DFT results

Cu$_2$ZnSnTeSe$_3$ in Cm; HSE06+D3; formation enthalpy -0.42 eV per atom
ScNbP in Pnma, He interstitial; r2SCAN meta-GGA (remark: in a cell of 24 atoms); E$_b$ of one added He atom -2.24 eV; relaxation volume of one He interstitial 4.0 Å^3
La$_4$SiTe$_3$ in I4/mmm; r2SCAN+rVV10; magnetization M 0.00 Bohr magnetons per atom
Sr$_4$GeN$_4$ in C2/c, (021) facet; r2SCAN meta-GGA; ionization potential 1.86 eV
Hg2Sb2O7 in Fd-3m; r2SCAN+rVV10; formation enthalpy -1.25 eV per atom
ScZrN2 in P4/mmm; r2SCAN meta-GGA; particle elongation (Gibbs–Wulff construction) 1.04; Wulff shape flatness 1; Wulff-averaged surface energy 1.516 J m-2; formation energy ΔE$_f$ for a 5 nm crystallite -1.941 eV per atom; ECS sphericity 0.81
Hf$_5$Ir$_3$ in P6$_3$/mcm; r2SCAN meta-GGA; modulus of rigidity (G) 38 GPa; E-modulus 105 GPa
W$_{17}$MoSe$_{36}$ in P$\bar{6}$m2; HSE06+D3; magnetization M 0.00 Bohr magnetons per atom
TlSnTe$_2$ in P$\bar{3}$m1, (10$\bar{1}$0) facet; r2SCAN+rVV10; E$_{surf}$ 0.38 J m-2
MnFeGa$_2$ in I4/mmm, (112) facet; r2SCAN meta-GGA; E$_{surf}$ 1.23 J m-2
Ag$_2$CdSnTe$_3$S in Cm; QSGW with the vertex; quasiparticle band gap from QSGW including vertex corrections 0.87 eV; lowest direct QP bandgap (QSGW incl. vertex correction) 0.90 eV
AgHg$_{12}$Cd$_{11}$O$_{24}$ in C2/m, (11$\bar{2}$) facet; r2SCAN meta-GGA; E$_{surf}$ 0.76 J m-2
CaMgGe2O6 in C2/c; r2SCAN meta-GGA; particle elongation (Gibbs–Wulff construction) 1.13; Wulff shape flatness 1.23; relative area of the most exposed facet family in the Wulff construction 45 %; Wulff-averaged surface energy 1.038 J m-2; formation energy ΔE$_f$ for a 5 nm crystallite -2.361 eV per atom; ECS sphericity 0.89
ordered MgTe$_{0.25}$Se$_{0.75}$ in R3m, (11$\bar{2}$3) facet; r2SCAN+rVV10; E$_{surf}$ 0.68 J m-2
In$_2$AlSb$_3$ in I$\bar{4}$m2; r2SCAN+rVV10; density 5.26 g/cc; energy above the convex hull of competing phases 9 meV/atom; cohesive energy E$_c$ 3.09 eV per atom
ZrNi$_2$Rh in P4/mmm, (111) facet; r2SCAN meta-GGA; E$_{surf}$ 2.23 J m-2
GeSb4Se7 in P-3m1; HSE06+D3; formation enthalpy -0.25 eV per atom
TlCd(NO$_2$)$_3$ in R3; r2SCAN+rVV10; magnetization M 0.00 Bohr magnetons per atom
Mg16S15Cl in I-43m, (321) surface; r2SCAN meta-GGA; E$_{surf}$ 0.72 J m-2
Ti$_2$InN MAX phase, He interstitial; r2SCAN meta-GGA (remark: in a cell of 24 atoms); E$_b$ of one added He atom -3.36 eV; relaxation volume of one He interstitial 7.5 Å^3
InSn2Br5 in I4/mcm; HSE06 hybrid DFT; computed E$_g$ 2.96 eV
Hf$_2$Te in C2/m; r2SCAN+rVV10; mean atomic volume 23.7 Å³ per atom
Ni4Cu4Zn in I4/mmm, (211) surface; r2SCAN meta-GGA; E$_{surf}$ 2.05 J m-2
TlAu$_{31}$S$_{16}$ in R$\bar{3}$m; B3LYP; mean atomic volume 26.9 Å³ per atom
A-lanthanum sesquioxide, (01$\bar{1}$2) facet; r2SCAN+rVV10; E$_{surf}$ 1.08 J m-2
Na$_2$SnSe$_3$ in Cc, (110) facet; r2SCAN+rVV10 (remark: may be polar); E$_{surf}$ 0.36 J m-2
Y$_2$CdS$_4$ thiospinel, neutral S monovacancy, under sulfur-rich conditions; r2SCAN meta-GGA; ΔE$_f$ 3.86 eV
Sc3O in P6322; DFT (PBEsol); density 3.63 g/cc; energy above the convex hull of competing phases 48 meV/atom; density of states at the Fermi energy 1.44 per eV per atom
rhenium tetraphosphide in P$\bar{1}$, carriers: electrons; HSE06 with spin-orbit coupling where it matters, at 300 K; density of states effective mass for electrons m$_{de}$ with the HSE06 hybrid functional 0.53 m_e
Ca$_5$Ga$_2$As$_6$ in Pbam, H interstitial; the study of a defect (r2SCAN+rVV10, against HSE06's band edges); defect formation energy at mid-gap under the most favorable growth conditions 1.33 eV
SrGeTeO$_6$ in P312, temperature: 300; HSE06 hybrid DFT; κ$_L$ along the highest-κ$_L$ direction (BTE, HSE06, 300 K) 12.60 W/mK; mean phonon thermal conductivity κ$_{ph}$ at 300 K for isotopically pure material (Boltzmann transport, HSE06) 10.43 W/mK; four-phonon scattering rate normalized to the total rate for heat-carrying phonons at 300 K (BTE at the HSE06 level) 5.0 %; phonon mean-free-path at a normalised accumulated thermal conductivity of 0.5 at 300 K (Peierls–Boltzmann equation, HSE06) 36.0 nm; phonon thermal conductivity along a at 300 K from the BTE with HSE06 force constants 12.60 W/mK; κ$_{ph}$,b (300 K, HSE06 BTE) 12.60 W/mK
ordered Mg$_{0.6}$Cd$_{0.4}$Se in I$\bar{4}$m2; HSE06 with spin-orbit coupling where it matters, at 300 K; HSE06 density-of-states hole mass m$_{dh}$ 1.15 m_e